Calculated properties

Q: What does r2SCAN meta-GGA give for SrCuSb (P4/nmm) (on the lattice of SrCuBi)?
A: The calculated band gap E_g is 0.00 eV.

Task: estimate the AM05 result for Zr3In2Ga (P4/mmm) (-2.25% uniaxial strain along [100]).
Answer: electronic density of states near the Fermi level (within about 0.2 eV) 0.753 states/eV per atom

Task: estimate the PET-OMat-S (machine-learned potential) result for Pt3Cu4 (R3m, #160) (+2% (0001) biaxial strain, out-of-plane dimension fixed).
Answer: ΔE vs. the undeformed cell 14.06 meV atom⁻¹ and direction-averaged in-plane stress σ_ip (positive for tension) 7.803 GPa

Task: estimate the PET-OMat-S (machine-learned potential) result for La3Cu3Sb4 (I-43d, #220) ((110)-plane biaxial strain: -1.5%).
Answer: volume 23.7 Å3/atom

Q: What does r2SCAN meta-GGA give for Cd2Sn3O8 (C2/m)?
A: The formation energy is -1.68 eV atom⁻¹.

Task: estimate the r2SCAN+D3(BJ) result for TeAs2 (P-3m1, #164).
Answer: lattice constant a 3.917 Å, unit-cell parameter c 16.72 Å, D_calc 6.220 g cm⁻³, average nearest-neighbour interatomic distance 2.712 Å, shortest bond length from As to its first coordination sphere 2.575 Å and largest As–ligand distance in the first coordination shell 2.953 Å

Task: estimate the HSE06 hybrid DFT result for CdO (Fm-3m) (-3% uniaxial strain along [001]).
Answer: ΔE vs. the undeformed cell 5.699 meV atom⁻¹ and σ (uniaxial, tension positive) -4.777 GPa

In the lab, unstrained TiSi (FeB type, Pnma) shows a density of 4.34 g/cm³.
Q: What does r2SCAN meta-GGA give for TiSi (Cmmm, #65) (+1.5% strain applied along the [001] axis)?
A: The lattice constant a is 3.636 Å, the cell parameter along the b axis is 4.111 Å, the unit-cell parameter c is 3.862 Å, the D_calc is 4.369 g cm⁻³, the average nearest-neighbour interatomic distance is 2.652 Å and the shortest bond length from Si to its first coordination sphere is 2.652 Å.